DFT results

With r²SCAN, we obtain for BaNiSn6 (space group R-3m) a Ni–Sn nearest-neighbor distance of 2.57 angstrom and a Ba–Sn nearest-neighbor distance of 3.66 angstrom.
Calculations on BaEu6H2Si3B6O26 (space group P6mm, hexagonal) with r²SCAN shifted to the HSE06 gap yield a threshold energy for direct absorption of 1 per micrometer of 3.30 eV, a theoretical onset energy in excess of the band gap E_g of 0.01 eV, a threshold energy for direct absorption of 10 per micrometer of 3.36 eV, an absorption coefficient at 589 nm from direct transitions of 0.00 per μm and an ideal solar conversion efficiency of a 0.5 micron thick PV cell without phonon-assisted absorption of 2.2 %.
With r²SCAN+rVV10, we obtain for Cs2SrCaBi2 (space group P-4m2, tetragonal) an energy spacing of the two uppermost valence bands of 0.00 eV.
Calculations on Sr2CrPt4Ga3 (space group P-4m2, tetragonal) with r²SCAN yield a Fermi-level DOS including spin-orbit effects of 0.45 per eV per atom.
Calculations on PbPdBr5 (space group C2/c, monoclinic) with r²SCAN+rVV10 yield a ΔH_f of -0.62 eV atom⁻¹.
With r²SCAN, we obtain for Ti9C4O2 (space group P-3c1, trigonal) a DOS at E_F of 0.69 per eV per atom.
Calculations on MgIn3Sn4 (space group P4/mmm, tetragonal) with r²SCAN yield a Drude plasma frequency of 8.02 eV, a Fermi-surface rms average of v_F of 11.7 ×10⁵ m/s, a ρλ of 9.49 ×10⁻¹⁶ Ω m², a lowest Drude plasma frequency of 6.22 eV, a largest principal value of ω_p of 8.78 eV and a ρλ along the most favorable axis of 8.28 ×10⁻¹⁶ Ω m².
With HSE06, we obtain for Sr6MgW4O18 (space group P1, triclinic) a theoretical direct gap E_g^dir of 2.05 eV and a theoretical E_g (with SOC) of 1.93 eV.